| compound | space group | system | method | remark | result |
|---|---|---|---|---|---|
| wurtzite AlN | P63mc | C on N's site next to Sc on Al's site, charge 0, spin 1/2, about C3v symmetry, nucleus: Sc with 3 N at 2.04 to 2.05 Å and 1 C at 2.12 Å, part of the defect, 2.12 Å from the atom with the most spin | HSE | not checked against measurements | scandium-45 quadrupole coupling constant (QCC) -27.1 MHz; asymmetry parameter of the electric-field-gradient (EFG) tensor 0.00 |
| ferroelectric orthorhombic HfO₂ | - | (N_O + Sc_Hf) complex, charge +3, spin 1/2, on the O site with 3 Hf at a mean 2.10 Å, about C1 symmetry, nucleus: Sc with 6 O at 1.96 to 2.27 Å and 1 N at 2.29 Å, part of the defect, 2.29 Å from the atom with the most spin | HSE | not checked against measurements; the electron may be partly the host's own | scandium-45 quadrupole coupling constant (QCC) -32.8 MHz; asymmetry parameter of the electric-field-gradient (EFG) tensor 0.46 |
| 4H-SiC | - | (As_Si + Sc_Si) complex, 4H polytype, charge +1, spin 1/2, on the hexagonal site of Si and the quasi-cubic site of Si, about Cs symmetry, nucleus: Sc with 5 C at 2.09 to 2.89 Å, part of the defect, 2.16 Å from the atom with the most spin | r²SCAN on HSE06 geometries | not checked against measurements | scandium-45 quadrupole coupling constant (QCC) 15.3 MHz |
| MgO | Fm3̄m | (Al_Mg + Sc_Mg) complex, charge +1, spin 1/2, about C2v symmetry, nucleus: Sc with 6 O at 2.13 to 2.20 Å, part of the defect and with the most spin | DD-PBE0 on HSE06 geometries | not checked against measurements | scandium-45 quadrupole coupling constant (QCC) 7.57 MHz |